Calculated properties

alpha-cristobalite SiO2 (101) surface, single silanol coverage 4.9 /nm², reaction O-SiMe2(NMe2)* + H2O → O-SiMe(NMe2)(OH)* + CH4 (co-reactant's ligand exchange; following O-H* + SiMe2(NMe2)2 → O-SiMe2(NMe2)* + HNMe2; the grafted Si is bonded to one O of the surface), 1.63 nm² surface cell by transition-state theory on HSE06-D3(BJ)//r2SCAN+rVV10 (remark: r2SCAN+rVV10 missed its lab check on barriers; a higher saddle may lie on the way) → log₁₀ of the first-order rate constant for reaction from the adsorbed state, in s⁻¹, at 300 °C -8.2, log₁₀ of the first-order rate constant for reaction from the adsorbed state, in s⁻¹, at 400 °C -5.1
clean 2×1-reconstructed Si(001) surface with one Sb atom at the nearest like surface site to which the reaction site is not bonded, reaction PH3(g) → PH2* + H* (dissociative adsorption) at the two atoms of one dimer (bare Si and bare Si), 2.36 nm² surface cell by transition-state theory on HSE06-D3(BJ)//r2SCAN+rVV10 (remark: r2SCAN+rVV10 missed its lab check on barriers; the adsorbed state is at another site) → log₁₀ of the first-order rate constant for reaction from the adsorbed state, in s⁻¹, at 400 °C 7.0, log₁₀ of the first-order rate constant for reaction from the adsorbed state, in s⁻¹, at 600 °C 8.3, log₁₀ of the first-order rate constant for reaction from the adsorbed state, in s⁻¹, at 800 °C 9.1, log₁₀ of the first-order rate constant for reaction from the adsorbed state, in s⁻¹, at 1000 °C 9.6
biaxially strained H-covered Ge(001)-(2×1), ε = −3.0%, reaction H* + H* → H2(g) (recombinative desorption; both atoms leave one Ge atom) with both atoms from the first of two neighbouring top atoms that aren't dimerised (GeH-H and GeH-H), 2.41 nm² surface cell by transition-state theory on rev-vdW-DF2//r2SCAN+rVV10 (remark: r2SCAN+rVV10 missed its lab check on barriers) → log k (base 10, s⁻¹), 300 °C 1.3, log k (base 10, s⁻¹), 400 °C 3.1, log k (base 10, s⁻¹), 500 °C 4.5
H-covered Si(001)-2×1, reaction H* + H* → H2(g) (recombinative desorption) at facing atoms of two dimer rows (Si-H and Ge-H), 2.36 nm² cell by transition-state theory on HSE06-D3(BJ)//r2SCAN+rVV10 with a CCSD(T) cluster correction (remark: r2SCAN+rVV10 missed its lab check on barriers; the path was followed in a higher electronic state) → log k (base 10, s⁻¹), 400 °C -6.1, log k (base 10, s⁻¹), 600 °C -1.6, log k (base 10, s⁻¹), 800 °C 1.2, log k (base 10, s⁻¹), 1000 °C 3.1
Si(100)-(2×1), OH + H on every dimer, non-alternating (all OH on the same side of the dimer row), reaction O-H* + MoO2Cl2 → O-MoO2Cl* + HCl (first ligand exchange), 1.18 nm² surface cell by transition-state theory on HSE06-D3(BJ)//r2SCAN+rVV10 (remark: r2SCAN+rVV10 missed its lab check on barriers) → log₁₀ of the first-order rate constant for reaction from the adsorbed state, in s⁻¹, at 400 °C 8.2
clean Si(001)-2×1, strained by +1.5% in its plane, reaction As (adatom) + Si (top layer) → As (top layer) + Si (adatom) (an adatom's exchange into the top layer), 2.44 nm² cell by transition-state theory on HSE06-D3(BJ)//r2SCAN+rVV10 (remark: not checked against measurements; a bare dimer is flat rather than buckled in some state; a structure isn't fully relaxed; on this stretched face a flat dimer may be lower; the path was followed in a higher electronic state) → log k (base 10, s⁻¹), 400 °C 4.3, log k (base 10, s⁻¹), 600 °C 6.3, log k (base 10, s⁻¹), 800 °C 7.5, log k (base 10, s⁻¹), 1000 °C 8.4
β-Si3N4(0001) terminated with 6.0 NH2 and 6.0 NH groups per nm², reaction N-H* + Si(nPr)Cl3 → N-Si(nPr)Cl2* + HCl (first ligand exchange), 1.50 nm² surface cell by transition-state theory on rev-vdW-DF2//r2SCAN+rVV10 (remark: r2SCAN+rVV10 missed its lab check on barriers) → log₁₀ of the first-order rate constant for reaction from the adsorbed state, in s⁻¹, at 300 °C 7.2, log₁₀ of the first-order rate constant for reaction from the adsorbed state, in s⁻¹, at 400 °C 7.9
HfF4(100) with a single HfF4 unit added, ligand transfer F* + Si(CH3)4 → CH3* + SiF(CH3)3, which hands CH3 to the added Hf atom (originally bonded to 6 F), 1.52 nm² surface cell by transition-state theory on ωB97M-V//r2SCAN+rVV10 (remark: r2SCAN+rVV10 missed its lab check on barriers) → log10 of the first-order rate constant in s⁻¹ for reaction of the adsorbed reactant at 150 °C -4.4, log10 of the first-order rate constant in s⁻¹ for reaction of the adsorbed reactant at 250 °C -1.2, log10 of the first-order rate constant in s⁻¹ for reaction of the adsorbed reactant at 350 °C 1.0
amorphous InGaZnO4 with 6.9 OH per nm², reaction O-H* + O-Ta(NMe2)4* → (O)2Ta(NMe2)3* + HNMe2 (later ligand exchange; following O-H* + Ta(NMe2)5 → O-Ta(NMe2)4* + HNMe2; the grafted Ta is bonded to two O of the surface), 1.16 nm² cell by transition-state theory on ωB97M-V//r2SCAN+rVV10 (remark: r2SCAN+rVV10 missed its lab check on barriers; a higher saddle may lie on the way; one patch of a glass that a learned potential made; the products lie above the transition state) → log k (base 10, s⁻¹), 100 °C -2.5, log k (base 10, s⁻¹), 200 °C 0.6, log k (base 10, s⁻¹), 300 °C 2.6, log k (base 10, s⁻¹), 400 °C 4.0
H-terminated Si(001)-(2×1) with a subsurface C neighbour (one atom, just below the reaction site), reaction H* + H* → H2(g) (recombinative desorption) at the two atoms of one dimer (Si-H and Si-H), 2.36 nm² surface cell by transition-state theory on HSE06-D3(BJ)//r2SCAN+rVV10 (remark: r2SCAN+rVV10 missed its lab check on barriers) → log k (base 10, s⁻¹), 400 °C -5.7, log k (base 10, s⁻¹), 600 °C -1.3, log k (base 10, s⁻¹), 800 °C 1.5, log k (base 10, s⁻¹), 1000 °C 3.4
hydrogen-passivated silicon (001) 2×1 surface with one P neighbour in the top layer, at the nearest equivalent site not bonded to the reaction site, reaction H* + H* → H2(g) (recombinative desorption) at neighbouring atoms of two dimers in one row (Si-H and Si-H), P without H, 2.36 nm² supercell by transition-state theory on rev-vdW-DF2//r2SCAN+rVV10 (remark: r2SCAN+rVV10 missed its lab check on barriers) → log k (base 10, s⁻¹), 400 °C -1.3, log k (base 10, s⁻¹), 600 °C 2.2, log k (base 10, s⁻¹), 800 °C 4.4, log k (base 10, s⁻¹), 1000 °C 6.0
wurtzite ZnO(0001) with a bridging hydroxyl coverage of 5.6 OH/nm², reaction O-H* + GaCl3 → O-GaCl2* + HCl (first ligand exchange), 1.08 nm² surface cell by transition-state theory on r2SCAN+rVV10 (remark: this method missed its lab check on barriers; the polar slab has an unscreened field; the products lie above the transition state; the saddle may be that of another motion) → log10(k/s⁻¹) from an intermediate at 100 °C -11.4, log10(k/s⁻¹) from an intermediate at 200 °C -6.0, log10(k/s⁻¹) from an intermediate at 300 °C -2.5, log10(k/s⁻¹) from an intermediate at 400 °C 0.1
+3.0% in-plane-strained GaN(0001) surface covered with H apart from the reacting site, reaction NH2* + H* → NH3(g) (recombinative desorption) at two neighbouring top atoms (Ga-NH2 and Ga-H), 75% H coverage of the top-layer atoms, lateral cell area 1.11 nm² by transition-state theory on HSE06-D3(BJ)//r2SCAN+rVV10 (remark: r2SCAN+rVV10 missed its lab check on barriers; the products lie above the transition state) → log k (base 10, s⁻¹), 700 °C 5.8, log k (base 10, s⁻¹), 900 °C 7.0, log k (base 10, s⁻¹), 1100 °C 7.8
bare Ge(001)-2×1 surface, reaction BH3(g) → BH2* + H* (dissociative adsorption; BH2 goes to the Ge atom and H to the Ga atom) at the two atoms of one dimer (bare Ge and bare Ga), 2.56 nm² surface cell by transition-state theory on rev-vdW-DF2//r2SCAN+rVV10 (remark: r2SCAN+rVV10 missed its lab check on barriers) → log₁₀ of the first-order rate constant for reaction from the adsorbed state, in s⁻¹, at 300 °C 7.6, log₁₀ of the first-order rate constant for reaction from the adsorbed state, in s⁻¹, at 400 °C 8.4, log₁₀ of the first-order rate constant for reaction from the adsorbed state, in s⁻¹, at 500 °C 9.1
otherwise clean Si0.75Ge0.25(001)-2×1, strained to the lattice of Si (−1.0%), reaction H* + H* → H2(g) (recombinative desorption) at neighbouring atoms of two dimers in one row (Si-H and Si-H), 2.36 nm² cell by transition-state theory on RPBE//r2SCAN+rVV10 (remark: r2SCAN+rVV10 missed its lab check on barriers; one random arrangement of the alloy) → log k (base 10, s⁻¹), 400 °C 0.6, log k (base 10, s⁻¹), 600 °C 3.6, log k (base 10, s⁻¹), 800 °C 5.4, log k (base 10, s⁻¹), 1000 °C 6.7
aminated monoclinic HfO2(001), with 3.8 bridging NH2 and 3.8 bridging OH per nm², reaction N-H* + HfCl4 → N-HfCl3* + HCl (first ligand exchange), 1.06 nm² surface cell by transition-state theory on HSE06-D3(BJ)//r2SCAN+rVV10 (remark: r2SCAN+rVV10 missed its lab check on barriers; other bonds change too; the products lie above the transition state) → log₁₀ of the first-order rate constant for reaction from the adsorbed state, in s⁻¹, at 100 °C -11.1, log₁₀ of the first-order rate constant for reaction from the adsorbed state, in s⁻¹, at 200 °C -6.0, log₁₀ of the first-order rate constant for reaction from the adsorbed state, in s⁻¹, at 300 °C -2.7, log₁₀ of the first-order rate constant for reaction from the adsorbed state, in s⁻¹, at 400 °C -0.4
AlAs(110) surface without adsorbates, reaction N (adatom) + As (top layer) → N (top layer) + As (adatom) (an adatom's exchange into the top layer), 1.36 nm² surface cell by transition-state theory on rev-vdW-DF2//r2SCAN+rVV10 (remark: not checked against measurements; a lower path may exist) → log k (base 10, s⁻¹), 400 °C 11.0, log k (base 10, s⁻¹), 550 °C 11.3, log k (base 10, s⁻¹), 700 °C 11.5